Relaxed structures from a DFT study of As on Ga's site next to Te on As's site in GaAs (F-43m)

They can include metastable forms and reference structures, such as a clean host or a free molecule. Learned potentials proposed many of the starting structures, and made any amorphous part.

A periodic cell (As128Ga127Te, charge +1), relaxed in HSE06:
256
Lattice="-11.3671 11.3671 11.3671 11.3671 -11.3671 11.3671 11.3671 11.3671 -11.3671" pbc="T T T"
Ga 11.31 8.512 -8.509
Ga 8.512 11.31 -8.509
As 7.1 7.1 -7.101
As 12.788 7.117 -7.115
As 9.945 9.945 -7.075
As 7.117 12.788 -7.115
Ga 5.679 5.679 -5.679
Ga 11.366 5.689 -5.686
Ga 8.513 8.514 -5.669
Ga 5.689 11.366 -5.686
As 12.788 4.268 -4.266
As 9.948 7.103 -4.259
As 15.629 7.102 -4.259
As 7.103 9.948 -4.259
As 4.268 12.788 -4.266
As 7.101 15.629 -4.259
Ga 17.031 2.855 -2.854
Ga 2.855 17.031 -2.854
Ga 5.694 2.843 -2.843
Ga 11.367 2.845 -2.844
Ga 2.843 5.694 -2.843
Ga 8.527 5.681 -2.839
Ga 14.205 5.686 -2.84
Ga 5.681 8.527 -2.839
Ga 11.366 8.526 -2.838
Ga 2.845 11.367 -2.845
Ga 8.525 11.367 -2.838
Ga 5.685 14.206 -2.84
As 1.476 1.476 -1.46
As 7.111 1.423 -1.422
As 12.786 1.423 -1.423
As 4.311 4.311 -1.438
As 9.949 4.264 -1.421
As 15.626 4.267 -1.419
As 1.423 7.11 -1.422
As 7.12 7.12 -1.424
As 12.788 7.106 -1.42
As 4.263 9.949 -1.421
As 9.951 9.951 -1.42
As 1.423 12.786 -1.422
As 7.105 12.788 -1.42
As 4.266 15.626 -1.419
Ga 5.701 0.012 0.012
Ga 11.368 0.002 0.002
Ga 8.531 2.844 0
Ga 14.206 2.842 -0.003
Ga 2.912 2.912 -0.012
Ga 0.012 5.701 0.012
Ga 5.712 5.712 0.007
Ga 11.369 5.684 0
Ga 2.844 8.53 0
Ga 8.535 8.535 0.001
Ga 0.002 11.368 0.002
Ga 5.684 11.369 0
Ga 2.841 14.206 -0.003
As 0.808 0.808 0.809
As 7.111 -1.422 1.423
As 12.786 -1.422 1.423
As 4.274 1.426 1.427
As 9.947 1.42 1.42
As 15.626 1.42 1.42
As 1.426 4.274 1.426
As 7.111 4.266 1.42
As 12.789 4.261 1.419
As -1.422 7.111 1.423
As 4.266 7.111 1.42
As 9.948 7.105 1.419
As 1.42 9.947 1.42
As 7.105 9.948 1.419
As -1.422 12.786 1.423
As 4.261 12.789 1.419
As 1.42 15.626 1.42
As 1.476 -1.46 1.477
As -1.461 1.476 1.476
Ga 5.694 -2.843 2.843
Ga 11.367 -2.844 2.845
Ga 8.53 0 2.844
Ga 14.206 -0.003 2.841
Ga 5.696 2.848 2.848
Ga 11.37 2.837 2.837
Ga 17.051 2.836 2.836
Ga -2.843 5.694 2.843
Ga 2.847 5.696 2.847
Ga 8.531 5.684 2.839
Ga 14.214 5.678 2.836
Ga 0 8.531 2.844
Ga 5.684 8.53 2.839
Ga 11.371 8.522 2.836
Ga -2.844 11.367 2.845
Ga 2.837 11.37 2.837
Ga 8.522 11.371 2.836
Ga -0.003 14.206 2.842
Ga 5.677 14.214 2.836
Ga 2.836 17.052 2.836
Ga 17.031 -2.854 2.855
Ga 2.912 -0.012 2.913
Ga -0.012 2.912 2.912
Ga -2.854 17.031 2.855
As 12.787 -4.266 4.268
As 4.312 -1.438 4.312
As 9.949 -1.421 4.263
As 15.626 -1.418 4.266
As 1.426 1.426 4.274
As 7.111 1.42 4.266
As 12.789 1.419 4.26
As -1.439 4.312 4.311
As 4.263 4.263 4.263
As 9.947 4.254 4.254
As 15.635 4.259 4.258
As 1.42 7.111 4.266
As 7.1 7.1 4.254
As 12.791 7.098 4.255
As -1.421 9.949 4.263
As 4.254 9.947 4.254
As 9.944 9.944 4.253
As -4.266 12.788 4.268
As 1.419 12.789 4.261
As 7.098 12.791 4.255
As -1.419 15.626 4.267
As 4.259 15.635 4.258
Ga 5.679 -5.679 5.679
Ga 11.366 -5.686 5.689
Ga 2.843 -2.843 5.694
Ga 8.527 -2.839 5.681
Ga 14.205 -2.84 5.685
Ga 0.012 0.012 5.701
Ga 5.712 0.007 5.712
Ga 11.369 0 5.684
Ga -2.843 2.843 5.694
Ga 2.847 2.847 5.696
Ga 8.531 2.839 5.683
Ga 14.214 2.836 5.677
Ga -5.679 5.679 5.679
Ga 0.007 5.712 5.712
Ga 5.683 5.683 5.682
Ga 11.374 5.665 5.665
Ga -2.839 8.527 5.681
Ga 2.839 8.531 5.683
Ga 8.521 8.521 5.663
Ga -5.687 11.366 5.689
Ga 0 11.369 5.684
Ga 5.665 11.373 5.665
Ga 11.364 11.364 5.668
Ga -2.84 14.205 5.686
Ga 2.836 14.214 5.677
As 7.1 -7.101 7.1
As 12.788 -7.115 7.117
As 9.948 -4.259 7.103
As 15.629 -4.259 7.101
As 1.423 -1.422 7.11
As 7.12 -1.424 7.12
As 12.788 -1.419 7.105
As -1.422 1.423 7.11
As 4.266 1.42 7.111
As 9.948 1.419 7.105
As 1.42 4.266 7.111
As 7.1 4.254 7.1
As 12.791 4.255 7.098
As -7.101 7.1 7.1
As -1.424 7.12 7.12
As 4.254 7.1 7.099
As 9.926 7.072 7.072
As -4.259 9.948 7.103
As 1.419 9.948 7.105
As 7.072 9.926 7.072
As 12.788 9.931 7.08
As -7.116 12.788 7.117
As -1.419 12.788 7.105
As 4.255 12.791 7.097
As 9.931 12.788 7.08
As -4.259 15.629 7.102
Ga 11.399 8.442 8.442
Ga 8.442 11.399 8.442
Ga 11.31 -8.509 8.513
Ga 8.514 -5.669 8.514
Ga 5.681 -2.839 8.527
Ga 11.367 -2.838 8.526
Ga 2.844 0 8.53
Ga 8.535 0.001 8.535
Ga 0 2.844 8.53
Ga 5.683 2.839 8.53
Ga 11.371 2.836 8.522
Ga -2.839 5.682 8.527
Ga 2.839 5.683 8.53
Ga 8.521 5.662 8.521
Ga -5.669 8.514 8.514
Ga 0.001 8.535 8.534
Ga 5.662 8.521 8.521
Ga -8.509 11.311 8.513
Ga -2.838 11.367 8.526
Ga 2.836 11.371 8.522
As 9.945 -7.075 9.945
As 7.103 -4.259 9.948
As 4.263 -1.421 9.949
As 1.42 1.42 9.946
As 7.105 1.419 9.948
As -1.421 4.264 9.949
As 4.254 4.254 9.947
As 9.944 4.253 9.944
As -4.259 7.103 9.948
As 1.419 7.105 9.948
As 7.071 7.071 9.926
As 12.788 7.079 9.931
As -7.075 9.945 9.945
As 4.253 9.944 9.944
As 7.079 12.788 9.931
As 9.951 -1.42 9.951
As -1.42 9.951 9.951
Te 10.045 10.045 10.045
Ga 8.512 -8.509 11.31
Ga -8.509 8.512 11.311
Ga 5.689 -5.686 11.366
Ga 2.845 -2.844 11.367
Ga 8.526 -2.837 11.367
Ga 0.002 0.002 11.368
Ga 5.684 0 11.369
Ga -2.844 2.845 11.367
Ga 2.837 2.837 11.369
Ga 8.522 2.836 11.371
Ga -5.686 5.689 11.366
Ga 0 5.684 11.369
Ga 5.665 5.665 11.374
Ga 11.364 5.667 11.364
Ga 8.442 8.441 11.399
Ga -2.838 8.526 11.367
Ga 2.836 8.522 11.371
Ga 5.667 11.364 11.364
As 7.117 -7.115 12.788
As 4.268 -4.266 12.788
As 1.423 -1.422 12.786
As 7.105 -1.419 12.788
As -1.422 1.423 12.786
As 4.26 1.419 12.789
As -4.266 4.268 12.787
As 1.419 4.261 12.788
As 7.097 4.255 12.791
As -7.115 7.117 12.788
As -1.419 7.106 12.788
As 4.255 7.097 12.791
As 9.93 7.079 12.788
As 7.079 9.931 12.788
Ga 5.685 -2.839 14.206
Ga 2.841 -0.003 14.206
Ga -0.003 2.842 14.206
Ga 5.677 2.835 14.214
Ga -2.84 5.685 14.205
Ga 2.835 5.677 14.214
As 7.101 -4.258 15.629
As 4.266 -1.418 15.626
As 1.42 1.42 15.626
As -1.419 4.266 15.626
As 4.258 4.258 15.636
As -4.259 7.101 15.629
Ga 2.855 -2.854 17.031
Ga -2.854 2.855 17.031
Ga 2.836 2.836 17.052

A periodic cell (As128Ga127Te, net moment 1 μB), relaxed in HSE06:
256
Lattice="-11.3671 11.3671 11.3671 11.3671 -11.3671 11.3671 11.3671 11.3671 -11.3671" pbc="T T T"
As 7.102 7.102 -7.102
As 12.79 7.093 -7.089
As 9.947 9.947 -7.093
As 7.093 12.79 -7.088
Ga 5.682 5.682 -5.68
Ga 11.371 5.675 -5.671
Ga 8.523 8.523 -5.679
Ga 5.675 11.371 -5.671
As 7.109 4.263 -4.265
As 12.789 4.256 -4.255
As 4.263 7.109 -4.265
As 9.948 7.104 -4.261
As 7.104 9.948 -4.261
As 4.256 12.789 -4.255
Ga 17.034 2.854 -2.85
Ga 2.854 17.034 -2.85
Ga 5.688 2.85 -2.84
Ga 11.366 2.838 -2.837
Ga 2.85 5.688 -2.84
Ga 8.528 5.685 -2.841
Ga 14.206 5.685 -2.839
Ga 5.685 8.528 -2.841
Ga 11.368 8.527 -2.842
Ga 2.838 11.366 -2.837
Ga 8.527 11.368 -2.842
Ga 5.685 14.206 -2.839
As 7.105 1.423 -1.422
As 12.788 1.42 -1.418
As 18.448 1.429 -1.43
As 4.304 4.304 -1.423
As 9.947 4.263 -1.42
As 15.625 4.269 -1.417
As 1.423 7.105 -1.422
As 7.122 7.122 -1.423
As 12.786 7.106 -1.42
As 4.263 9.947 -1.42
As 9.953 9.953 -1.423
As 1.42 12.788 -1.418
As 7.106 12.786 -1.42
As 4.269 15.625 -1.417
As 1.429 18.448 -1.43
Ga 5.69 0.009 0.009
Ga 11.366 0.003 0.003
Ga 8.525 2.844 0
Ga 14.209 2.842 -0.001
Ga 2.879 2.879 -0.018
Ga 19.861 2.869 -0.023
Ga 0.009 5.69 0.009
Ga 5.71 5.71 0
Ga 11.368 5.683 -0.001
Ga 2.844 8.525 0
Ga 8.537 8.537 -0.001
Ga 0.003 11.366 0.003
Ga 5.683 11.368 -0.001
Ga 2.842 14.209 -0.001
Ga 2.87 19.861 -0.023
As 0.672 0.672 0.672
As 7.105 -1.422 1.423
As 12.788 -1.418 1.419
As 18.448 -1.43 1.429
As 4.262 1.421 1.421
As 9.944 1.421 1.421
As 15.629 1.422 1.422
As 1.421 4.261 1.421
As 7.107 4.266 1.421
As 12.788 4.261 1.419
As -1.422 7.105 1.423
As 4.266 7.107 1.421
As 9.947 7.105 1.419
As 1.421 9.944 1.421
As 7.105 9.947 1.419
As -1.418 12.788 1.419
As 4.261 12.788 1.419
As 1.422 15.629 1.422
As -1.43 18.448 1.429
As 21.194 1.518 1.519
As 1.518 21.195 1.518
Ga 5.688 -2.84 2.85
Ga 11.366 -2.837 2.838
Ga 8.525 0 2.844
Ga 14.209 -0.001 2.842
Ga 5.686 2.838 2.838
Ga 11.368 2.837 2.837
Ga 17.053 2.842 2.842
Ga -2.84 5.688 2.85
Ga 2.838 5.685 2.838
Ga 8.527 5.682 2.839
Ga 14.211 5.68 2.837
Ga 0 8.525 2.844
Ga 5.682 8.527 2.839
Ga 11.369 8.523 2.837
Ga -2.837 11.366 2.838
Ga 2.837 11.368 2.837
Ga 8.523 11.369 2.837
Ga -0.001 14.209 2.842
Ga 5.68 14.211 2.837
Ga 2.842 17.053 2.842
Ga 17.034 -2.85 2.854
Ga 2.879 -0.017 2.879
Ga 19.861 -0.023 2.87
Ga -0.017 2.879 2.879
Ga -2.85 17.034 2.854
Ga -0.023 19.861 2.87
As 7.109 -4.265 4.263
As 12.789 -4.255 4.256
As 4.304 -1.423 4.304
As 9.947 -1.42 4.263
As 15.625 -1.417 4.269
As 1.421 1.421 4.262
As 7.107 1.421 4.266
As 12.788 1.419 4.261
As -1.423 4.304 4.304
As 4.259 4.259 4.259
As 9.946 4.255 4.255
As 15.631 4.262 4.262
As -4.265 7.109 4.263
As 1.421 7.107 4.266
As 7.1 7.1 4.257
As 12.79 7.1 4.256
As -1.42 9.947 4.263
As 4.255 9.946 4.255
As 9.945 9.945 4.255
As -4.254 12.789 4.256
As 1.419 12.788 4.261
As 7.1 12.79 4.256
As -1.417 15.625 4.269
As 4.262 15.631 4.262
Ga 5.682 -5.68 5.682
Ga 11.371 -5.671 5.675
Ga 2.85 -2.84 5.688
Ga 8.528 -2.841 5.685
Ga 14.206 -2.839 5.685
Ga 0.009 0.009 5.69
Ga 5.71 0 5.71
Ga 11.368 -0.001 5.683
Ga -2.84 2.85 5.688
Ga 2.838 2.838 5.686
Ga 8.527 2.839 5.682
Ga 14.211 2.838 5.68
Ga -5.68 5.682 5.682
Ga 0 5.71 5.71
Ga 5.678 5.678 5.678
Ga 11.372 5.667 5.667
Ga -2.841 8.528 5.685
Ga 2.839 8.527 5.682
Ga 8.523 8.523 5.667
Ga -5.671 11.371 5.675
Ga -0.001 11.368 5.683
Ga 5.667 11.372 5.667
Ga 11.365 11.365 5.672
Ga -2.839 14.206 5.685
Ga 2.838 14.211 5.68
As 7.102 -7.102 7.102
As 12.79 -7.089 7.093
As 4.263 -4.265 7.109
As 9.948 -4.261 7.104
As 1.423 -1.422 7.105
As 7.122 -1.423 7.122
As 12.786 -1.42 7.106
As -1.422 1.423 7.105
As 4.266 1.421 7.107
As 9.947 1.419 7.105
As -4.265 4.263 7.109
As 1.421 4.266 7.107
As 7.1 4.257 7.1
As 12.79 4.256 7.1
As -7.102 7.102 7.102
As -1.423 7.122 7.122
As 4.257 7.1 7.1
As 9.932 7.076 7.076
As -4.261 9.948 7.104
As 1.419 9.947 7.105
As 7.076 9.932 7.076
As -7.088 12.79 7.093
As -1.42 12.786 7.106
As 4.256 12.79 7.1
Ga 11.408 8.449 8.449
Ga 8.449 11.408 8.449
Ga 8.523 -5.679 8.523
Ga 5.685 -2.841 8.528
Ga 11.368 -2.842 8.527
Ga 2.844 0 8.525
Ga 8.537 -0.001 8.537
Ga 0 2.844 8.525
Ga 5.682 2.839 8.527
Ga 11.369 2.837 8.523
Ga -2.841 5.685 8.528
Ga 2.839 5.682 8.527
Ga 8.523 5.668 8.523
Ga -5.679 8.523 8.523
Ga -0.001 8.537 8.537
Ga 5.668 8.523 8.523
Ga -2.842 11.368 8.527
Ga 2.837 11.369 8.522
As 9.947 -7.094 9.947
As 7.104 -4.261 9.948
As 4.263 -1.42 9.947
As 1.421 1.421 9.944
As 7.105 1.419 9.947
As -1.42 4.263 9.947
As 4.255 4.255 9.946
As 9.945 4.255 9.945
As -4.261 7.104 9.948
As 1.419 7.105 9.947
As 7.076 7.076 9.932
As -7.093 9.947 9.946
As 4.255 9.945 9.945
As 9.953 -1.423 9.953
As -1.423 9.953 9.953
Te 10.046 10.046 10.046
Ga 5.675 -5.671 11.371
Ga 2.838 -2.837 11.366
Ga 8.527 -2.842 11.368
Ga 0.003 0.003 11.366
Ga 5.683 -0.001 11.368
Ga -2.837 2.838 11.366
Ga 2.837 2.837 11.368
Ga 8.523 2.837 11.369
Ga -5.671 5.675 11.371
Ga -0.001 5.683 11.368
Ga 5.667 5.667 11.372
Ga 11.365 5.672 11.365
Ga 8.449 8.449 11.408
Ga -2.842 8.527 11.368
Ga 2.837 8.523 11.369
Ga 5.672 11.365 11.365
As 7.093 -7.089 12.79
As 4.256 -4.255 12.789
As 1.42 -1.418 12.788
As 7.106 -1.42 12.786
As -1.418 1.42 12.788
As 4.261 1.419 12.788
As -4.255 4.256 12.789
As 1.419 4.261 12.788
As 7.1 4.256 12.79
As -7.089 7.093 12.79
As -1.42 7.106 12.786
As 4.256 7.1 12.79
Ga 5.685 -2.839 14.206
Ga 2.842 -0.001 14.209
Ga -0.001 2.842 14.209
Ga 5.68 2.838 14.211
Ga -2.839 5.685 14.206
Ga 2.838 5.68 14.211
As 4.27 -1.417 15.625
As 1.422 1.422 15.629
As -1.417 4.269 15.625
As 4.262 4.262 15.631
Ga 2.854 -2.85 17.034
Ga -2.85 2.854 17.034
Ga 2.842 2.842 17.053
As 1.43 -1.43 18.447
As -1.43 1.429 18.448
Ga 2.87 -0.023 19.86
Ga -0.023 2.87 19.861
As 1.519 1.518 21.194

A periodic cell (As128Ga127Te, charge +1), relaxed in DD-r2SCAN (8.6% exact exchange):
256
Lattice="-11.3151 11.3151 11.3151 11.3151 -11.3151 11.3151 11.3151 11.3151 -11.3151" pbc="T T T"
Ga 11.259 8.471 -8.469
Ga 8.47 11.259 -8.469
As 7.066 7.067 -7.068
As 12.729 7.082 -7.081
As 7.082 12.729 -7.081
As 9.899 9.899 -7.044
Ga 5.652 5.653 -5.653
Ga 11.313 5.661 -5.659
Ga 5.661 11.313 -5.66
Ga 8.474 8.475 -5.643
As 12.728 4.247 -4.246
As 9.901 7.07 -4.24
As 15.556 7.068 -4.239
As 7.069 9.902 -4.24
As 4.247 12.729 -4.246
As 7.068 15.557 -4.239
Ga 5.668 2.829 -2.83
Ga 11.314 2.831 -2.831
Ga 16.951 2.843 -2.841
Ga 2.829 5.668 -2.83
Ga 8.487 5.655 -2.826
Ga 14.139 5.659 -2.827
Ga 5.654 8.488 -2.826
Ga 11.313 8.486 -2.825
Ga 2.83 11.314 -2.831
Ga 8.485 11.314 -2.825
Ga 5.658 14.139 -2.827
Ga 2.842 16.952 -2.841
As 1.472 1.473 -1.461
As 7.077 1.416 -1.416
As 12.727 1.416 -1.416
As 9.902 4.243 -1.414
As 15.552 4.247 -1.412
As 4.292 4.293 -1.432
As 1.416 7.078 -1.416
As 7.087 7.088 -1.418
As 12.728 7.072 -1.413
As 4.243 9.903 -1.414
As 9.905 9.905 -1.414
As 1.415 12.727 -1.416
As 7.072 12.728 -1.413
As 4.246 15.553 -1.412
Ga 5.674 0.011 0.011
Ga 11.315 0.002 0.002
Ga 8.49 2.831 0
Ga 14.14 2.828 -0.003
Ga 2.901 2.901 -0.011
Ga 0.011 5.675 0.011
Ga 5.686 5.687 0.007
Ga 11.315 5.657 0
Ga 2.83 8.491 0
Ga 8.495 8.495 0.001
Ga 0.001 11.316 0.002
Ga 5.657 11.316 0
Ga 2.827 14.141 -0.003
As 0.8 0.8 0.801
As 7.077 -1.416 1.416
As 12.727 -1.416 1.416
As 4.257 1.42 1.421
As 9.9 1.413 1.413
As 15.554 1.413 1.413
As 7.078 4.247 1.414
As 12.729 4.241 1.412
As 1.42 4.258 1.421
As -1.417 7.078 1.416
As 4.246 7.079 1.414
As 9.902 7.072 1.413
As 1.412 9.901 1.413
As 7.072 9.903 1.413
As -1.417 12.727 1.416
As 4.24 12.73 1.412
As 1.412 15.554 1.413
As 1.472 -1.461 1.473
As -1.461 1.473 1.473
Ga 5.668 -2.831 2.83
Ga 11.314 -2.832 2.831
Ga 16.951 -2.842 2.843
Ga 8.49 0 2.831
Ga 14.14 -0.003 2.828
Ga 5.671 2.835 2.835
Ga 11.316 2.823 2.823
Ga 16.972 2.823 2.823
Ga -2.831 5.668 2.83
Ga 2.834 5.671 2.835
Ga 8.491 5.657 2.826
Ga 14.148 5.651 2.822
Ga -0.001 8.491 2.831
Ga 5.657 8.491 2.826
Ga 11.318 8.483 2.823
Ga -2.832 11.314 2.831
Ga 2.823 11.317 2.823
Ga 8.482 11.319 2.823
Ga -0.004 14.141 2.828
Ga 5.65 14.148 2.822
Ga -2.842 16.952 2.843
Ga 2.822 16.973 2.823
Ga 2.901 -0.011 2.901
Ga -0.012 2.901 2.901
As 12.728 -4.246 4.248
As 9.902 -1.415 4.244
As 15.553 -1.412 4.247
As 7.078 1.413 4.247
As 12.729 1.412 4.241
As 4.243 4.243 4.243
As 9.9 4.234 4.234
As 15.562 4.239 4.239
As 1.413 7.079 4.247
As 7.066 7.067 4.235
As 12.731 7.064 4.235
As -1.415 9.903 4.244
As 4.233 9.901 4.234
As 9.898 9.898 4.234
As -4.247 12.729 4.248
As 1.411 12.73 4.241
As 7.064 12.732 4.235
As -1.413 15.553 4.247
As 4.238 15.563 4.239
As 4.292 -1.433 4.293
As 1.42 1.42 4.258
As -1.433 4.293 4.293
Ga 11.321 5.638 5.638
Ga 8.481 8.482 5.637
Ga 5.637 11.321 5.638
Ga 11.311 11.312 5.641
Ga 5.652 -5.653 5.653
Ga 11.313 -5.66 5.662
Ga 2.829 -2.831 5.668
Ga 8.487 -2.827 5.655
Ga 14.139 -2.827 5.659
Ga 0.011 0.011 5.675
Ga 5.686 0.007 5.687
Ga 11.315 0 5.657
Ga -2.831 2.829 5.668
Ga 2.835 2.835 5.672
Ga 8.491 2.826 5.658
Ga 14.148 2.822 5.651
Ga -5.654 5.653 5.653
Ga 0.006 5.687 5.687
Ga 5.656 5.656 5.657
Ga -2.827 8.488 5.655
Ga 2.826 8.491 5.658
Ga -5.66 11.313 5.662
Ga -0.001 11.316 5.657
Ga -2.828 14.139 5.659
Ga 2.821 14.148 5.651
As 9.88 7.038 7.038
As 7.037 9.881 7.038
As 12.73 9.885 7.045
As 9.884 12.731 7.045
As 7.066 -7.068 7.067
As 12.729 -7.082 7.082
As 9.901 -4.24 7.07
As 15.556 -4.239 7.068
As 1.416 -1.416 7.078
As 7.087 -1.418 7.088
As 12.728 -1.413 7.073
As -1.417 1.416 7.078
As 4.246 1.413 7.079
As 9.902 1.412 7.073
As 1.413 4.247 7.079
As 7.066 4.235 7.067
As 12.731 4.235 7.065
As -7.069 7.067 7.067
As -1.419 7.088 7.088
As 4.234 7.067 7.067
As -4.241 9.902 7.07
As 1.412 9.903 7.073
As -7.082 12.729 7.082
As -1.414 12.728 7.073
As 4.234 12.732 7.065
As -4.24 15.557 7.069
Ga 11.349 8.4 8.4
Ga 8.399 11.35 8.4
Ga 11.259 -8.469 8.471
Ga 8.474 -5.644 8.475
Ga 5.654 -2.827 8.488
Ga 11.313 -2.825 8.486
Ga 2.83 0 8.491
Ga 8.495 0.001 8.496
Ga -0.001 2.831 8.491
Ga 5.657 2.826 8.492
Ga 11.318 2.823 8.483
Ga 8.481 5.636 8.482
Ga -2.827 5.655 8.488
Ga 2.826 5.657 8.492
Ga -5.644 8.475 8.475
Ga 0 8.495 8.496
Ga 5.636 8.482 8.482
Ga -8.47 11.259 8.471
Ga -2.826 11.314 8.486
Ga 2.822 11.319 8.483
As 9.899 -7.044 9.9
As 7.069 -4.24 9.902
As 4.243 -1.415 9.903
As 9.905 -1.414 9.906
As 1.412 1.413 9.901
As 7.072 1.412 9.903
As -1.415 4.243 9.903
As 4.233 4.234 9.901
As 9.898 4.234 9.899
As 7.037 7.038 9.881
As 12.73 7.045 9.885
As -4.241 7.07 9.902
As 1.412 7.072 9.903
As -7.045 9.899 9.9
As -1.415 9.905 9.906
As 4.233 9.898 9.899
As 7.044 12.731 9.885
Te 9.994 9.995 9.995
Ga 8.47 -8.469 11.26
Ga 5.661 -5.66 11.313
Ga 2.83 -2.832 11.315
Ga 8.485 -2.825 11.314
Ga 0.001 0.002 11.316
Ga 5.657 0 11.316
Ga -2.832 2.831 11.315
Ga 2.822 2.823 11.317
Ga 8.482 2.823 11.319
Ga 5.637 5.638 11.321
Ga 11.311 5.641 11.312
Ga -5.66 5.661 11.313
Ga -0.001 5.657 11.316
Ga 8.399 8.4 11.35
Ga -8.47 8.471 11.26
Ga -2.826 8.486 11.314
Ga 2.822 8.483 11.319
Ga 5.641 11.312 11.312
As 7.082 -7.082 12.73
As 4.247 -4.246 12.729
As 1.415 -1.416 12.728
As 7.072 -1.413 12.729
As -1.417 1.416 12.728
As 4.24 1.412 12.73
As -4.247 4.247 12.729
As 1.411 4.241 12.73
As 7.064 4.235 12.732
As 9.884 7.045 12.731
As -7.082 7.082 12.73
As -1.414 7.072 12.729
As 4.234 7.064 12.732
As 7.045 9.885 12.731
Ga 5.658 -2.827 14.14
Ga 2.827 -0.003 14.141
Ga -0.004 2.828 14.141
Ga 5.65 2.822 14.149
Ga -2.828 5.659 14.14
Ga 2.821 5.651 14.149
As 7.068 -4.239 15.557
As 4.246 -1.412 15.553
As 1.412 1.413 15.554
As -1.413 4.247 15.553
As 4.238 4.239 15.563
As -4.24 7.068 15.557
Ga 2.842 -2.842 16.952
Ga -2.842 2.843 16.952
Ga 2.822 2.823 16.973
